Simulation summary

amorphous Si₃N₄ surface with 4.3 NH₂ nm⁻² and 4.3 NH nm⁻², reaction N-H* + TiI4 → N-TiI3* + HI, lateral cell area: 1.16 nm²; r2SCAN+rVV10 (remark: its edge-sharing tetrahedra may be unusually reactive; one patch of a glass that a learned potential made; other bonds change too; the slab has a lower form); newly formed Ti-N bond length in the product 1.88 angstrom
TiN(111), with a full layer of NH in the places of the next N, reaction N-TiCl3* + NH3 → N-TiCl2(NH2)* + HCl (co-reactant's ligand exchange; following N-H* + TiCl4 → N-TiCl3* + HCl; the grafted Ti is bonded to one N and two NH of the surface), 0.93 nm² cell; r2SCAN+rVV10; new Ti-N bond length in the product 1.89 angstrom; new H-N bond length in the product 1.02 angstrom